Calculated properties

Compound  Case  Theory  Remark  Hf 4f7/2 chemical shift referenced to the substrate's own Hf 4f7/2 line [eV]
HfO2(-111) (monoclinic, fluorinated, F coverage 18.3 nm⁻²)  surface Hf atom (bonded to 3 O and 4 F, and to O of the adsorbate; 2.2 Å below the adsorbate-free surface's top heavy atom) beside intact adsorbed W(CO)6, adsorbed at an areal density of 0.76/nm²  PBEsol ΔSCF on r2SCAN+rVV10 geometries  its lab check passed, but had no case like this; the surface is metastable, as it has a lower form; a bond of the surface opens; less sure, as electrons probably drifted into a level that the hole pulls down; less sure for a transition metal in a compound  0.92